Simulation summary

r2SCAN with HSE06 band edges gives a vacant silicon site (Va_{Si}) in ZnAg2SiSe4 in I-4, #82 (remark: further charges may be stable) a trap level Et − Ev (-1/-2) of 1.34 eV, a trap depth Ec − Et (-1/-2) of 0.63 eV, a trap level Et − Ev (-2/-3) of 1.68 eV and a trap depth Ec − Et (-2/-3) of 0.29 eV.

PBE0 predicts that La on Hf's site next to Sc on Hf's site in HfZrO4 in Pc (an ordered alloy) (remark: the host may rearrange around La_Hf–Sc_Hf(+1); the host may rearrange around La_Hf–Sc_Hf(0)) has a trap level Et − Ev (+1/0) of 0.90 eV.

DD-RSH-CAM gives interstitial N in ScWN3 in P21/m (remark: further charges may be stable) a trap level Et − Ev (-1/-3) of 2.86 eV and a trap depth Ec − Et (-1/-3) of 0.04 eV.

HSE06 gives Cu vacancy in chalcopyrite CuBSe2 in I-42d a trap level Et − Ev (0/-1) of 0.07 eV and a trap depth Ec − Et (0/-1) of 2.33 eV.